Computed values

Task: estimate the harmonic transition-state theory on RPBE//rev-vdW-DF2 result for the splitting of surface-bound SiOC(CH3)(CHC(CH3)(O)) into surface-bound acac and one Si adatom on the (10-15) face of Ru (acac: acetylacetonate).
Answer: log10 of the forward rate constant in s⁻¹ (200 °C) 8.1, log10 of the forward rate constant in s⁻¹ (300 °C) 9.0, log10 of the forward rate constant in s⁻¹ (400 °C) 9.7 and log10 of the backward rate constant in s⁻¹ (300 °C, per site at unit coverages) 4.2

Q: What does harmonic transition-state theory on rev-vdW-DF2 give for the decomposition of surface-bound MoCl4 to surface-bound MoCl3 and Cl on Mo(110) with 3.6 coadsorbed C2H5 per nm² (1.12 nm² cell) (remark: this method missed its lab check on clean surfaces' barriers; it may split as it lands; may be too fast, as any rise to the separated fragments isn't counted; further bonds break past the saddle)?
A: The log10 of the forward rate constant in s⁻¹ (200 °C) is 10.7, the log10 of the forward rate constant in s⁻¹ (300 °C) is 11.0 and the log10 of the forward rate constant in s⁻¹ (400 °C) is 11.2.

Task: estimate the harmonic transition-state theory on optB88-vdW//rev-vdW-DF2 result for the reaction W((CH3)3CN)(N(CH3)2)* → W((CH3)3CN)* + N(CH3)2* on W(110) (remark: the same calculation in rev-vdW-DF2 missed its lab check on barriers).
Answer: log10 of the forward rate constant in s⁻¹ (200 °C) 0.1, log10 of the forward rate constant in s⁻¹ (300 °C) 2.4 and log10 of the forward rate constant in s⁻¹ (400 °C) 4.0

Task: estimate the harmonic transition-state theory on rev-vdW-DF2 result for the reaction chain-C6* → CCCCC* + C* on Si-terminated C54-TiSi2(111) (chain-C6: a chain of bare carbon atoms) (remark: this method missed its lab check on barriers; the surface itself rearranges).
Answer: log10 of the forward rate constant in s⁻¹ (200 °C) 0.0, log10 of the forward rate constant in s⁻¹ (300 °C) 2.4, log10 of the forward rate constant in s⁻¹ (400 °C) 4.1 and log10 of the backward rate constant in s⁻¹ (300 °C, per site at unit coverages) -0.1

Q: What does harmonic transition-state theory on r²SCAN+rVV10//rev-vdW-DF2 give for decomposition of adsorbed CH3C(CH)NC(CH3)(O)NC(CH2)CH2 to adsorbed CH3C(CH)NC(CH3)O and adsorbed CH2C(CH2)N on the Cu(111) surface (remark: the same calculation in rev-vdW-DF2 missed its lab check on barriers)?
A: The log10 of the forward rate constant in s⁻¹ (200 °C) is 9.0, the log10 of the forward rate constant in s⁻¹ (300 °C) is 9.8, the log10 of the forward rate constant in s⁻¹ (400 °C) is 10.3 and the log10 of the backward rate constant in s⁻¹ (300 °C, per site at unit coverages) is 5.0.

Task: estimate the harmonic transition-state theory on r²SCAN+rVV10//rev-vdW-DF2 result for the reaction BO* → B* + O* on Ni/Si-terminated NiSi(111) (remark: the same calculation in rev-vdW-DF2 missed its lab check on barriers; the barrier may be too low, as DFT didn't follow the whole path).
Answer: log10 of the forward rate constant in s⁻¹ (200 °C) -1.8, log10 of the forward rate constant in s⁻¹ (300 °C) 0.9, log10 of the forward rate constant in s⁻¹ (400 °C) 2.7 and log10 of the backward rate constant in s⁻¹ (300 °C, per site at unit coverages) 0.3

Task: estimate the harmonic transition-state theory on RPBE//rev-vdW-DF2 result for SiF2I2* → SiF2I* + I* on the Si-terminated NiSi2(111) surface (remark: the reactant is unbound in this method, so this means little).
Answer: log10 of the forward rate constant in s⁻¹ (200 °C) 7.5, log10 of the forward rate constant in s⁻¹ (300 °C) 8.4 and log10 of the forward rate constant in s⁻¹ (400 °C) 9.0

Q: What does harmonic transition-state theory on RPBE//rev-vdW-DF2 give for CH2CH2CH2C* dissociation to CHCH2CH2C* + H* at the (111) surface of iridium?
A: The log10 of the forward rate constant in s⁻¹ (200 °C) is 7.5, the log10 of the forward rate constant in s⁻¹ (300 °C) is 8.4, the log10 of the forward rate constant in s⁻¹ (400 °C) is 9.1 and the log10 of the backward rate constant in s⁻¹ (300 °C, per site at unit coverages) is 8.5.

Task: estimate the harmonic transition-state theory on rev-vdW-DF2 result for CH3CHNCH3* dissociation to CH3CNCH3* + H* over the Ru/Si-terminated CsCl-type RuSi(110) slab (remark: this method missed its lab check on barriers).
Answer: log10 of the forward rate constant in s⁻¹ (200 °C) 9.1, log10 of the forward rate constant in s⁻¹ (300 °C) 9.6, log10 of the forward rate constant in s⁻¹ (400 °C) 10.1, log10 of the backward rate constant in s⁻¹ (300 °C, per site at unit coverages) 7.7 and log10 of the reaction probability per collision from the gas (300 °C) 0.0

Task: estimate the harmonic transition-state theory on RPBE//rev-vdW-DF2 result for CH2CHCH* dissociation to CHCHCH* + H* at the (0001) surface of cobalt.
Answer: log10 of the forward rate constant in s⁻¹ (200 °C) 8.9, log10 of the forward rate constant in s⁻¹ (300 °C) 9.7, log10 of the forward rate constant in s⁻¹ (400 °C) 10.3 and log10 of the backward rate constant in s⁻¹ (300 °C, per site at unit coverages) 8.8

Task: estimate the harmonic transition-state theory on RPBE//rev-vdW-DF2 result for surface decomposition of CHOH* to COH* + H* on the Al termination of θ-CuAl2(001).
Answer: log10 of the forward rate constant in s⁻¹ (200 °C) -2.5, log10 of the forward rate constant in s⁻¹ (300 °C) 0.4, log10 of the forward rate constant in s⁻¹ (400 °C) 2.4 and log10 of the backward rate constant in s⁻¹ (300 °C, per site at unit coverages) 5.8

Q: What does harmonic transition-state theory on optB88-vdW//rev-vdW-DF2 give for the reaction C2* → 2 C* on Al-terminated γ-TiAl(110) (remark: the same calculation in rev-vdW-DF2 missed its lab check on barriers; the saddle has no imaginary mode on a rigid slab; the surface itself rearranges; the barrier may be too low, as DFT didn't follow the whole path)?
A: The log10 of the forward rate constant in s⁻¹ (200 °C) is 3.7, the log10 of the forward rate constant in s⁻¹ (300 °C) is 5.2, the log10 of the forward rate constant in s⁻¹ (400 °C) is 6.3 and the log10 of the backward rate constant in s⁻¹ (300 °C, per site at unit coverages) is 2.2.